## amorphous phase of In-Ga-Zn-O with 5:1:6 cation stoichiometry, O atom (neighbours Ga at 1.80 Å (which has 3 O), Zn at 2.10 Å (4 O), In at 2.32 Å (6 O), In at 2.34 Å (6 O); 2.58 Å from the defect) at an O vacancy (charge +1; the missing O was bonded to 1 In, 1 Ga and 2 Zn; nearest metals Ga at 1.7 Å, Zn at 1.8 Å, Zn at 2.0 Å, In at 2.6 Å and Zn at 3.3 Å)
DFT (r2SCAN) results
remark: not checked against measurements; a learned potential made the glass; this form is never the stable one in HSE06
Fermi contact coupling A_iso of ¹⁷O: -26.4 MHz
smallest-magnitude principal component of the oxygen-17 hyperfine interaction: -16.1 MHz
intermediate-magnitude principal value of the ¹⁷O hyperfine tensor: -16.3 MHz
largest-magnitude ¹⁷O A-tensor principal component: -46.9 MHz

## Ti on Hf's site in a stack of monoclinic HfO2(010) between Mo(110) electrodes with 5.6 more O per nm², 3.2 Å from the electrode's outer plane at interface 1, in the monoclinic HfO2, at a site bonded to 7 O, 9.4×10¹³ per cm²
hybrid DFT (HSE06) results
remark: one site in one model; a hybrid's energy for a metal is a doubtful reference; not checked against measurements
formation energy at the electrode's Fermi level (against hcp Ti and hcp Hf): 1.35 eV

## m-HfO2, nearest-neighbor V(O)–Al(Hf) pair, charge +1, on the O site with 3 Hf at 2.04 to 2.14 Å, atom: O with 1 Al at 1.91 Å and 2 Hf at 2.04 to 2.07 Å, 1.9 Å from the defect
HSE06 ΔSCF on r2SCAN geometries results
remark: such values missed their lab check
O 1s core-level shift relative to the same site in the perfect crystal: 0.34 eV
O 1s binding energy minus its site-averaged value in the defect-free lattice: 0.08 eV

## Y- and Nb-codoped o-ZrO2 (Pca2₁), Y at 6.25% and Nb at 6.25% of the cation sublattice, (001) film, equibiaxial strain +2%, one SQS realization, cell contents Zr28Y2Nb2O64
r2SCAN+rVV10 results
remark: not checked against measurements
one third of the trace of the static dielectric tensor at fixed strain: 28.8
out-of-plane static relative permittivity of the film, strain-clamped: 30.7
tr(ε∞)/3: 5.07
clamped static relative permittivity along a (long axis): 22.7
static dielectric tensor component ε22 at constant strain: 33.1
low-frequency dielectric constant along [001], the polar axis, at constant strain: 30.7

## the gas-phase dissociation YCp3⁺ → YCp2 + Cp⁺
ωB97M-V//ωB97X-D3(BJ) results
remark: not checked against measurements
E_diss at 0 K: 5.31 eV

## amorphous phase of In-Ga-Zn-O with 2:1:1 cation stoichiometry, Ga atom (bonded to 5 O; 3.93 Å from the defect) at interstitial H (charge +1; as a hydroxyl; nearest metals Zn at 2.3 Å, Zn at 2.3 Å, In at 2.6 Å, Ga at 2.8 Å and In at 3.0 Å)
DFT (r2SCAN) results
remark: not checked against measurements; a learned potential made the glass; without the cell's charged background, about 0.2 eV higher per unit of positive charge; with the core hole its sign may differ
initial-state ΔBE(Ga 1s) vs. the Ga mean in the defect-free film: -0.45 eV
initial-state ΔBE(Ga 1s) vs. the same atom without the defect: 0.00 eV

## a-Ga2O3, Ga atom (bonded to 5 O; 3.20 Å from the defect) at an O vacancy holding two H (charge 0; as two H on metals; the missing O was bonded to 3 Ga; nearest metals Ga at 1.7 Å, Ga at 1.9 Å, Ga at 2.1 Å, Ga at 2.9 Å and Ga at 3.2 Å)
HSE06 on r2SCAN geometries results
remark: such values missed their lab check; a learned potential made the glass; the sign means little, as η is near 1
⁷¹Ga QCC (C_Q): -8.9 MHz

## ferroelectric LiNbO3 [R3c], F on O's site
hybrid DFT (HSE06) results
remark: this method missed its lab check on levels
luminescence band width at 300 K for capture of a hole by the defect with charge 0: 0.70 eV

## Ga-Zn-O in the amorphous phase (Ga:Zn at. ratio 1:5), O atom (bonded to 4 Zn; 2.98 Å from the defect) at an O vacancy holding one H (charge +1; as H on metal; the missing O was bonded to 4 Zn; nearest metals Zn at 1.8 Å, Zn at 1.9 Å, Zn at 1.9 Å, Zn at 2.7 Å and Ga at 3.8 Å)
DFT (r2SCAN) results
remark: such values missed their lab check; a learned potential made the glass
¹⁷O quadrupolar coupling constant C_Q: -2.02 MHz
quadrupolar asymmetry parameter ηQ: 0.65

## formation of AlH2* and Me-amd* from AlH2(Me-amd)* on the IrAl(110) surface terminated by aluminum and iridium, Me-amd: N,N'-dimethylacetamidinate
r2SCAN+rVV10//rev-vdW-DF2 results
remark: the same calculation in rev-vdW-DF2 missed its lab check; the barrier may be far too high, as the path may not begin at the reactant's lowest pose; DFT didn't follow the whole path
Ea,app (from the gas-phase reactant): -2.52 eV

## reaction MoOCl4(g) + 2 Si2Cl6(g) + 5 H2(g) → MoSi2(s) + SiCl4(g) + SiCl3OH(g) + 9 HCl(g)
rev-vdW-DF2 results
remark: this method missed its lab check, putting depositions too far uphill
electronic contribution to the reaction energy: 2.04 eV
Gibbs free energy of reaction at 200 °C and 1 bar partial pressure of each gas: -0.04 eV
Gibbs free energy of reaction at 300 °C and 1 bar partial pressure of each gas: -0.48 eV
Gibbs free energy of reaction at 400 °C and 1 bar partial pressure of each gas: -0.92 eV

## single Bi atom on freestanding 1H-WSe2 monolayer with one Se vacancy in the top Se layer
RPBE on r2SCAN+rVV10 geometries results
remark: not checked against measurements
ΔE‡ for downward passage through the sheet, relative to the landing site on the upper face: 7.40 eV
through-layer migration barrier for an atom landing on the lower face, relative to its landing site: 5.42 eV